Computed values

HSE06 ΔSCF on r2SCAN geometries gives a Zn atom (neighbours O at 1.98, 2.01, 2.03 and 2.03 Å; nearest metal Zn at 2.90 Å; 1.84 Å from the defect) at an O vacancy (charge +2; the missing O was bonded to 1 In, 1 Ga and 2 Zn; nearest metals Zn at 1.8 Å, In at 2.1 Å, Zn at 2.5 Å, Ga at 2.7 Å and Zn at 3.1 Å) in amorphous In-Ga-Zn-O (In:Ga:Zn = 2:1:3) (remark: not checked against measurements; a learned potential made the glass; includes a lasting rearrangement of the glass; without the cell's charged background, about 0.2 eV higher per unit of positive charge) a core-electron binding energy shift ΔCEBE of Zn 2p from the Zn mean in the defect-free film of 0.92 eV. r2SCAN+rVV10 gives wurtzite AlN co-doped with Ca (8.33% of cation sites) and Ge (8.33% of cation sites) (cell relaxed to zero stress, single Al40Ca4Ge4N48 SQS, all units switched together via the layered hexagonal phase) a mean displacement of the anion sublattice relative to the cation sublattice of 1.201 Å and an effective charge per anion over the polarisation reversal path of -2.99 e. r²SCAN gives the C_i–C_i center in diamond (carbon) (charge +1, C2h symmetry, local vibrational mode: the 3rd highest of 5 found about its light atoms, shared by the defect's C and C) (remark: the defect has a further local mode, which wasn't calculated) a harmonic vibrational wavenumber of 1778 cm⁻¹ and a harmonic LVM frequency ω of the doubly ¹³C-labeled defect (both ¹²C replaced) of 1729 cm⁻¹. scalar-relativistic ωB97M-V predicts that a pair of neutral In and Re atoms in vacuum (lowest potential curve found, separated-atom asymptote set to zero) (remark: not checked against measurements) has an interaction energy ΔE_int at 0.9 Å of 444.2 eV and an interaction energy ΔE_int at 1 Å of 279.0 eV. scalar-relativistic r2SCAN predicts that an isolated pair of neutral Na and Ta atoms (lowest electronic state found, classical scattering by the repulsive part of the potential, Na striking Ta at rest, by laboratory energy) (remark: not checked against measurements) has a −(1/N)(dE/dx)_n at E = 113 eV of 81.1 eV Å², a −(1/N)(dE/dx)_n at E = 338 eV of 141 eV Å², a −(1/N)(dE/dx)_n at E = 1127 eV of 243 eV Å² and a −(1/N)(dE/dx)_n at E = 3381 eV of 366 eV Å². ωB97M-V//ωB97X-D3(BJ) gives the gas-phase Cl-loss channel [AsClBr]⁺ → [AsBr]⁺ + Cl (remark: not checked against measurements) a dissociation energy (T = 0 K) of 3.34 eV. optB88-vdW//rev-vdW-DF2 predicts that Ta((CH3)3CN)(HN(CH3)2)(N(CH3)2)N adsorbed on N-terminated ε-TaN(10-11) (remark: the same calculation in rev-vdW-DF2 missed its lab check) has a formation energy (reference phases: Ta(s), CH4(g), NH3(g), H2(g)) of 0.52 eV. HSE predicts that Ga_Mo in free-standing monolayer 2H-MoS2 (remark: a lower bound, as the guest's own compounds aren't counted; not checked against measurements) has a Mo-rich formation energy for charge state q = 0, with gallium supplied from solid Ga of 5.06 eV and a S-rich formation energy for charge state q = 0, with gallium supplied from solid Ga of 2.14 eV. r²SCAN gives an O atom (neighbours Zn at 1.97 Å (which has 4 O), Ga at 1.97 Å (5 O), Zn at 2.03 Å (5 O); 3.22 Å from the defect) at an O vacancy holding two H (charge 0; as two H on metals; the missing O was bonded to 2 Ga and 1 Zn; nearest metals Ga at 1.7 Å, Zn at 1.9 Å, Ga at 2.9 Å, Zn at 3.4 Å and Zn at 3.6 Å) in amorphous Ga-Zn oxide (Ga:Zn = 1:5) (remark: such values missed their lab check; a learned potential made the glass; includes a lasting rearrangement of the glass) a ¹⁷O NMR quadrupolar coupling parameter C_Q of 5.45 MHz and an EFG asymmetry parameter η of 0.42. harmonic transition-state theory on rev-vdW-DF2 gives the reaction AlCpI* → AlI* + (Cp)* on Al-terminated θ-CuAl2(001) (remark: this method missed its lab check on barriers) a log10(kf/s⁻¹) at 200 °C of 9.0, a log10(kf/s⁻¹) at 300 °C of 9.3, a log10(kf/s⁻¹) at 400 °C of 9.5 and a base-10 logarithm of the per-site reverse rate constant in s⁻¹ at 300 °C and unit coverages of 8.7. ωB97M-V/SMD//B3LYP-D4 with no outer waters predicts that the aqueous-phase reaction [Cu(H2O)6]²⁺ + C3H10N2 → [Cu(C3H10N2)(H2O)3]²⁺ + 3 H2O (ligand, in any protonation state: 1,3-diaminopropane) (remark: this method missed its lab check; the method's mean absolute error on like measurements is 8.1 log units; a structure keeps a stray imaginary mode) has a binding constant expressed as log10 K at 25 °C of 18.1 and a ΔrG° at 25 °C of -103.2 kJ/mol. harmonic transition-state theory on r2SCAN+rVV10//rev-vdW-DF2 gives the reaction CH2C(O)CHC(CH2)O* + O* → CH2C(O)CHC(CH)O* + OH* on Ru(0001) (remark: the same calculation in rev-vdW-DF2 missed its lab check on barriers) a log₁₀(k1/s⁻¹), forward step, per site with θ = 1 for each adsorbed reactant, T = 200 °C of -8.2, a log₁₀(k1/s⁻¹), forward step, per site with θ = 1 for each adsorbed reactant, T = 300 °C of -4.5, a log₁₀(k1/s⁻¹), forward step, per site with θ = 1 for each adsorbed reactant, T = 400 °C of -1.8 and a base-10 logarithm of the per-site reverse rate constant in s⁻¹ at 300 °C and unit coverages of 5.1.